Computed values

Crystal & Symmetry & Method & Lowest optical phonon at the zone centre (negative if imaginary) [cm⁻¹] \\
\hline
AlFe₃Si & Pm3̄m & PET-OMat-S (machine-learned potential) & -72.67 \\